Simulation summary

HSE run on BeAg2SiTe4 in I-4, carriers: holes finished: hole mass m_h along the lowest-mass direction with the HSE06 hybrid functional = 0.28 m0, m_h* in the heaviest direction (HSE06) = 0.51 m0, assured HSE06 hole DOS effective mass = 0.39 m0, N_v*K* for holes (HSE06) = 0.9, assured N_v*K* for holes (HSE06) = 0.9, minimum same-k energy spacing between the topmost valence band and the next near the valence band maximum in HSE06 = 0.14 eV
HSE run on Al4CaSrTe8 in P422, carriers: holes finished: hole mass m_h along the lowest-mass direction with the HSE06 hybrid functional = 0.24 m0, m_h* in the heaviest direction (HSE06) = 1.20 m0, assured HSE06 hole DOS effective mass = 0.78 m0, N_v*K* for holes (HSE06) = 1.9, assured N_v*K* for holes (HSE06) = 1.9, minimum same-k energy spacing between the topmost valence band and the next near the valence band maximum in HSE06 = 0.15 eV
HSE run on BeCu2SiTeSe3 in Pc, carriers: holes finished: hole mass m_h along the lowest-mass direction with the HSE06 hybrid functional = 0.25 m0, m_h* in the heaviest direction (HSE06) = 1.06 m0, assured HSE06 hole DOS effective mass = 0.51 m0, N_v*K* for holes (HSE06) = 1.1, assured N_v*K* for holes (HSE06) = 1.1, minimum same-k energy spacing between the topmost valence band and the next near the valence band maximum in HSE06 = 0.15 eV